DFT results

At the r2SCAN on r2SCAN+rVV10 geometries level, an N atom (bonded to 2 H and C) of gaseous methylamine (MeNH2) (isolated molecule) shows a Bader charge of N (ground state) of -1.15 e and a Bader charge of N (with the core hole, counting its charge) of -1.18 e.
According to hybrid DFT (HSE06), an O vacancy with added N near the interface of amorphous Al2O3 on amorphous SiO2 (0.6 Å into the amorphous Al2O3 from interface 1) (remark: one site in one model) has a net spin moment (charge state +1) of 0.00 μB, a length of the N atom's shortest bond, to O (charge state +1) of 1.475 Å and an intrinsic atomic orbital (IAO) charge of the N atom (charge state +1) of -0.69 e.
According to r2SCAN + a Boltzmann size-effect model, WRh3 (P63/mmc) ((0001) top surface, current in that plane and perpendicular to [11-20], single crystal with fully diffuse surfaces) (remark: not checked against measurements; its bulk resistivity comes from a calculation that missed its lab check) has a thin-film resistivity at 295 K (5 nm thick) of 32.1 μΩ cm, a thin-film resistivity at 295 K (10 nm thick) of 27.7 μΩ cm and a thin-film resistivity at 295 K (20 nm thick) of 25.3 μΩ cm.
According to PBE0-D3(BJ)//ωB97X-D3(BJ), the dissociative attachment of a free electron to ReF4 (gas phase, products ReF3⁻ and F) (remark: not checked against measurements) has a thermochemical threshold energy at 0 K of 2.84 eV.